DFT results

Crystal & System & Theory & Remark & Initial-state O 1s core-level binding energy shift relative to the O average in the defect-free film [eV] & Defect-induced initial-state shift in the O 1s binding energy of the same atom [eV] \\
\hline
a-InZnO (In:Zn = 1:3) & O atom (bonded to 2 In and 2 Zn; 2.43 Å from the defect) at interstitial H (charge -1; as a hydroxyl; nearest metals Zn at 2.2 Å, Zn at 2.3 Å, In at 2.5 Å, In at 2.6 Å and In at 2.6 Å) & r2SCAN & not checked against measurements; a learned potential made the glass; it may ionize in a larger cell; metals trap two of the electrons, and in HSE06 such forms are almost never as stable as charge +1; includes a lasting rearrangement of the glass; without the cell's charged background, about 0.2 eV higher per unit of positive charge; with the core hole its sign may differ & -0.28 & -0.65 \\